DFT results

| compound | symmetry | case | experiment | theory | remark | result |
|---|---|---|---|---|---|---|
| rhombohedral Mo16CaO44 | No. 148 | - | - | r²SCAN | - | G 30 GPa; Young's modulus 73 GPa |
| WB26N27 | Cm | - | - | r²SCAN | - | G 84 GPa; Young's modulus 205 GPa |
| Bi2Al4O9 | Pbam | - | - | DD-r2SCANH with spin-orbit coupling | - | Eg^dir − Eg (DD-r2SCANH) 0.00 eV |
| monoclinic InCu2Se2S | No. 12 | (110) face | - | r²SCAN | - | specific surface energy 0.29 J/m2 |
| tetragonal FeHg8Cu8Ag8Ge7S32 | No. 82 | - | - | r²SCAN | - | density ρ 5.54 g/cm3; energy relative to competing phases 17 meV/atom; cohesion energy 3.21 eV per atom; DOS(EF) 0.15 per eV per atom |
| rhombohedral Sn2AuP | No. 166 | (10-17) face | - | r²SCAN | - | work function Φ 4.33 eV |
| Pt2InSb | P-6m2 | face: (0 0 1) | - | r²SCAN | - | minimum surface energy among terminations of the (001) plane 0.68 J/m2; work function Φ of the (001) surface (lowest-energy termination) 4.84 eV |
| orthorhombic AlCdAsSe | No. 31 | - | - | HSE06 | - | calculated min. direct gap 1.99 eV; calculated band gap including spin-orbit coupling 1.90 eV |
| monoclinic Bi15AgGe16Te48 | No. 5 | - | - | r2SCAN+rVV10 | the magnetic order is undecided | largest local moment 0.13 μ_B; Js 0.00 T; abs(P(EF)) 10 % |
| SmHf2Rh3 | P4/mmm | - | - | r²SCAN | - | elongation of the equilibrium crystal shape 1; Wulff shape flatness 1.186; percentage area of the main crystallographic form in the equilibrium habit 27 %; mean specific surface energy of the Wulff polyhedron 1.50 J/m2; formation energy of a 5 nm nanoparticle -0.663 eV per atom; particle sphericity from the Wulff construction 0.93 |
| tetragonal ordered W0.8Mo0.2 | No. 87 | - | - | r²SCAN | - | B0 311 GPa |
| calciotantite (Ta4CaO11) | - | point defect H_i | - | the study of a defect (r2SCAN, against HSE06's band edges) | - | defect formation energy (DFE) with EF at the center of the band gap, under defect-favoring growth conditions 0.13 eV |
| Hf2Co | Fd-3m | - | - | r²SCAN | - | magnetic moment 0.00 Bohr magnetons per atom |
| Cd2TeSe | P-4m2 | - | - | r2SCAN+rVV10 | - | magnetic moment 0.00 Bohr magnetons per atom |
| CaHfO3 | I4/mcm | - | - | HSE06 | - | average volume per atom 13.0 A^3/atom |
| MnSiO3 | C2/c | - | MnSiO3 (rhodonite, P-1): density = 3.6 g/cm³ | HSE06 | - | calculated min. direct gap 4.21 eV; density ρ 3.70 g/cm3; energy relative to competing phases 6 meV/atom |